{"formula": "orthorhombic HgCd₂S₂Te", "sg": "Imm2", "xc": "PET-MAD-S 1.6 (machine-learned potential)", "minimum optical phonon frequency ω_min at the Γ point (imaginary modes negative) [1/cm]": 27.39}
{"formula": "hexagonal Ga₃Ba₂Ge", "sg": "P6/mmm", "xc": "vdW-DF-C09", "DOS near EF (about ±0.4 eV) [states/eV per atom]": 0.473}
{"formula": "tetragonal ordered Mg₀.₅Zn₀.₂₅Cd₀.₂₅Te", "sg": "I4̄", "xc": "HSE06", "harmonic mean of the directional hole effective masses [m_0]": 0.332, "mixing energy relative to MgZnTe₂ and MgCdTe₂ in the I4̄2d structure [meV/atom]": 2.242}
{"formula": "monoclinic Au₃O₄", "sg": "P2₁/c", "case": "Pd_Au (site 2 of 2), substitution level 1/12", "xc": "PBEsol", "energy of substitution [eV]": -1.11}
{"formula": "orthorhombic Sn₇Y₃", "sg": "Cmmm", "xc": "r2SCAN+SOC", "DOS near EF (about ±0.2 eV) [states/eV per atom]": 0.368}
{"formula": "orthorhombic GaAg₃Ba₄", "sg": "Pmm2", "case": "neutral V_Ag (site 1 of 3), 32-atom simulation cell, with respect to the elemental phases", "xc": "HSE06", "remark": "doubtful: it includes the strain energy of another functional's geometry", "formation energy [eV]": 0.64}
{"formula": "nadorite (PbSbO₂Cl)", "xc": "r2SCAN", "arithmetic mean of the Voigt and Reuss shear moduli [GPa]": 26.40, "Young's modulus (Voigt–Reuss–Hill average) [GPa]": 68.49, "Hill-averaged Poisson ratio": 0.297, "longitudinal acoustic velocity (polycrystalline average) [km s⁻¹]": 3.632, "polycrystalline transverse sound velocity [km s⁻¹]": 1.951, "Debye temperature (elastic) [K]": 243.1}
{"formula": "trigonal ordered SnS₁.₅Se₀.₅", "sg": "P3m1", "case": "neutral V_Se, 24-atom simulation cell, with respect to the elemental phases", "xc": "r2SCAN+D3(BJ)", "formation energy [eV]": 1.69}